Simulation summary

product complex formed when IrF6 exchanges ligands with Al(N(CH3)2)3 in the gas phase, giving Ir(N(CH3)2)F5 and Al(N(CH3)2)2F, quartet
functional: ωB97X-D3(BJ)
remark: spin-contaminated
Ir-F distance (bond that the reaction breaks): 4.07 Å
Ir-F Mayer bond order (bond that the reaction breaks): 0.00
Al-N distance (bond that the reaction breaks): 4.06 Å
Al-N Mayer bond order (bond that the reaction breaks): 0.00
Ir-N distance (bond that the reaction forms): 1.88 Å
Ir-N Mayer bond order (bond that the reaction forms): 1.19

transition state for the gas-phase protolysis reaction IrF6 + H2O2 → Ir(OOH)F5 + HF, quartet path
functional: ωB97X-D3(BJ)
Ir-F distance (breaking bond): 2.51 Å
Ir-F Mayer bond order (breaking bond): 0.16
H-O distance (breaking bond): 1.95 Å
H-O Mayer bond order (breaking bond): 0.02
Ir-O distance (forming bond): 2.73 Å
Ir-O Mayer bond order (forming bond): 0.16